Simulation summary

compound; system; method; remark; lower bound on the magnitude of the TS imaginary frequency [1/cm]
clean (010) face of beta-Ga₂O₃; etch step CF3I(g) → CF3 (on 1 O) + I (on 2 Ga), with the surface's Ga-O formed, and Ga-O and Ga-O parted (CF3I breaking its C-I bond), A_cell = 1.37 nm²; r2SCAN+rVV10; "the surface is metastable, as it has a lower form; so low a frequency is only rough"; 197
a-SiO₂ slab with a surface OH concentration of 4.1 per nm²; reaction O-H* + SiMe(NMe2)3 → O-SiMe(NMe2)2* + HNMe2 (first ligand exchange), A_cell = 1.45 nm²; r2SCAN+rVV10; "one patch of a glass that a learned potential made; so low a frequency is only rough"; 108
clean (110) surface of AlAs; "reaction GaCl3(g) → GaCl2* + Cl* (dissociative adsorption; GaCl2 goes to the As atom and Cl to the Al atom) at two bonded surface atoms (bare Al and bare As), A_cell = 1.36 nm²"; r2SCAN+rVV10; "the saddle may be that of another motion; so low a frequency is only rough"; 17